First-principles data

KRbSi2H6 (space group R-3m) by DFT (PBE) -> calculated density 1.53 g/cm3, decomposition energy (negative if stable) 17 meV/atom, atomization energy per atom 2.56 eV atom⁻¹
Bi solute in (001)-oriented Si (+1.8% strain) in contact with Br at Δμ = −0.47 eV by r2SCAN meta-GGA -> γ_surf 0.782 J/m^2, Δμ at which the surface clears -1.10 eV, average surface stress 0.0858 N/m, phase-boundary distance 0.61 eV, segregation energy ΔE_seg -2.07 eV
BP grown at 1100 °C (anion share 0.4) with Be at a doping level of 10^19.55 cm⁻³ by VASP (PBEsol) -> common logarithm of the number of holes per cubic centimeter 19.55, acceptor ionization energy EA 0.0710 eV, chemical-potential supersaturation -0.0625 eV
Lu3NaK2O6 (space group C2/m) by HSE06 hybrid DFT -> theoretical direct band gap 5.28 eV